Computed values

Task: estimate the r²SCAN result for Ag2RuF6 (space group C2/m).
Answer: TDDFT absorption depth at 30.4 nm 13.3 nm, TDDFT absorption depth at 58.4 nm 11.7 nm, TD-DFT reflectivity R at λ = 30.4 nm 1 % and TD-DFT reflectivity R at λ = 58.4 nm 3.66 %

Q: What does Boltzmann equation in r²SCAN give for Cu3PS4 (space group Pmn21)?
A: The r2SCAN BTE coherent share of κ_lat at 300 K is 3.39 %, the ratio of the largest to the smallest principal lattice thermal conductivity at 300 K calculated with r2SCAN is 1.4, the r2SCAN phonon thermal conductivity κph in the direction of poorest heat conduction at 300 K is 4.17 W/mK, the r2SCAN average phonon linewidth-to-frequency ratio at 300 K is 3.1 % and the directionally averaged lattice thermal conductivity κL at 300 K from the r2SCAN phonon BTE is 4.81 W/mK.

Task: estimate the r²SCAN with independent particles and HSE06's gap, at 589 nm result for KTaOBr4 (space group C2).
Answer: double refraction at 589 nm (if that is longer than the direct-gap wavelength) 0.185 and refractive index n at 589 nm (below the direct band gap) 2.10

Q: What does anisotropic Eliashberg theory in r²SCAN give for Mo2Si (space group Fddd)?
A: The r2SCAN superconducting critical temperature from the anisotropic Eliashberg equations with any spin–orbit coupling (SOC) correction applied is 0.5 K.

Task: estimate the r²SCAN result for Th3HgC (space group Pm-3m).
Answer: net magnetic moment μ 0.0 μB/atom

Task: estimate the perturbation theory (r²SCAN) result for MgIn2GeN4 (space group I-42m).
Answer: ε_inf specified in the AMSET settings 6.0

Q: What does r²SCAN give for the (001) facet of Ca2Pd2Bi (space group Immm)?
A: The electron work function is 1.8 eV.

Task: estimate the r²SCAN with independent particles and HSE06's gap result for Ba2Bi2O2Te3 (space group C2/m) (gap: HSE06, wavelength: 1550, thickness: 500).
Answer: spread of the absorption onset energy E_onset between polarisations 0.35 eV, optical absorption coefficient α at 1550 nm 0.00 per μm, maximum theoretical power conversion efficiency (PCE) of a solar absorber layer 500 nm thick 23.1 % and high-frequency dielectric constant ε∞ in the independent-particle approximation 10.65

Q: What does strained cells' stresses (r²SCAN+rVV10) give for NaInS2 (space group R-3m)?
A: The longitudinal elastic constant supplied to AMSET is 102 GPa.

Task: estimate the r²SCAN+U result for WMoO4 (space group Cmmm).
Answer: K0 234 GPa

Q: What does r²SCAN give for Hf5Sn3B (space group P63/mcm)?
A: The electrical resistivity due to phonon scattering at 300 K in the direction of highest conductivity, calculated with r²SCAN is 32.98 μΩ·cm, the r2SCAN electrical resistivity anisotropy ratio (max/min) is 3.61, the phonon-limited resistivity at 77 K from the Ziman formula (r2SCAN) is 11.94 μΩ·cm, the temperature coefficient of the phonon-limited resistivity at 300 K in r2SCAN is 0.362 % per K, the electron transport lifetime τtr at 300 K (Drude model, r2SCAN) is 9.9 fs and the Drude plasma frequency calculated with r2SCAN is 2.79 eV.

Q: What does r²SCAN give for NdCdGa (space group P63mc) (spin-orbit: if heavy)?
A: The minimum over directions of the phonon-limited resistivity ρ at 300 K (r2SCAN, with SOC correction if any) is 25.52 μΩ·cm, the ρ_max/ρ_min over directions (r2SCAN, SOC-corrected where applicable) is 3.43, the phonon-limited resistivity at 77 K from the Ziman formula (r2SCAN, including any spin-orbit correction) is 6.22 μΩ·cm, the temperature coefficient of the phonon-limited resistivity at 300 K (r2SCAN, with any spin-orbit correction) is 0.350 % per K, the r2SCAN Drude scattering time τ of electrons at 300 K, including any SOC correction is 47.0 fs and the r²SCAN intraband plasma frequency with spin-orbit coupling correction, if any is 1.76 eV.